{"formula": "Mg segregant at the Σ11 (113)[11̄0] STGB in fcc Al", "case": "most stable site, one solute atom per 0.93 nm²", "xc": "DFT (r2SCAN)", "shortest Mg-Al distance from the solute [angstrom]": 2.88, "Bader charge on the Mg solute atom [e]": 1.54, "V_Voronoi of the Mg solute [Å³]": 17.6}